NbTeSe (R3m) was studied in r²SCAN, where its width of the photon-energy interval showing hyperbolic behaviour equals 0.31 eV, its CIELAB chroma equals 4, its lightness in CIE L*a*b* colour space equals 68, its CIE a* equals -2, its b* value equals -3 and its minimum principal-axis plasma energy ħω_p,min equals 0.69 eV.
Li₂PdGe (lithium palladium germanide) (F4̄3m) was studied in r2SCAN+rVV10, where its width of the photon-energy interval showing hyperbolic behaviour equals 0.00 eV, its CIELAB chroma equals 33, its lightness in CIE L*a*b* colour space equals 93, its CIE a* equals -6, its b* value equals 32 and its minimum principal-axis plasma energy ħω_p,min equals 7.50 eV.
Within r²SCAN, TiTa₂C₃ (titanium tantalum carbide) (Immm) is found to have a width of the photon-energy interval showing hyperbolic behaviour of 0.00 eV, a CIELAB chroma of 9, a lightness in CIE L*a*b* colour space of 65, a CIE a* of 8, a b* value of 4.2 and a minimum principal-axis plasma energy ħω_p,min of 6.33 eV.
Within r²SCAN, CaCuSn intermetallic (Imm2) is found to have a width of the photon-energy interval showing hyperbolic behaviour of 0.00 eV, a CIELAB chroma of 7, a lightness in CIE L*a*b* colour space of 78, a CIE a* of -7, a b* value of 0.0 and a minimum principal-axis plasma energy ħω_p,min of 2.37 eV.
Within r2SCAN+rVV10, C36 MgNi₂ (P6₃/mmc) is found to have a width of the photon-energy interval showing hyperbolic behaviour of 0.00 eV, a CIELAB chroma of 6, a lightness in CIE L*a*b* colour space of 83, a CIE a* of 0.00, a b* value of 6 and a minimum principal-axis plasma energy ħω_p,min of 2.27 eV.
Within r²SCAN, CaZnBi₂ intermetallic (I4/mmm) is found to have a width of the photon-energy interval showing hyperbolic behaviour of 1.04 eV, a CIELAB chroma of 12, a lightness in CIE L*a*b* colour space of 74.8, a CIE a* of 0.00, a b* value of -12 and a minimum principal-axis plasma energy ħω_p,min of 0.99 eV.
Pr₃InO (praseodymium indium oxide) (Pm3̄m) was studied in r2SCAN+rVV10, where its width of the photon-energy interval showing hyperbolic behaviour equals 0.00 eV, its CIELAB chroma equals 3, its lightness in CIE L*a*b* colour space equals 81.7, its CIE a* equals -2, its b* value equals 2 and its minimum principal-axis plasma energy ħω_p,min equals 4.03 eV.
AlHf4N3 (P63/mmc) was studied in r²SCAN, where its width of the photon-energy interval showing hyperbolic behaviour equals 0.00 eV, its CIELAB chroma equals 5, its lightness in CIE L*a*b* colour space equals 84.2, its CIE a* equals -4, its b* value equals 3 and its minimum principal-axis plasma energy ħω_p,min equals 2.91 eV.